Compound & Symmetry & System & Theory & Result \\
\hline
Zn4HgSeTe4 & I-4 & - & MACE-MPA-0 (machine-learned potential) & mean atomic volume 29.8 Å³/atom \\
monoclinic ordered In$_{0.5}$Ga$_{0.5}$As$_{0.25}$Sb$_{0.25}$P$_{0.5}$ & Pm & P = 2 GPa & HSE06 & maximum first-shell bond length around gallium 2.580 angstrom; ΔV/V -2.837 % \\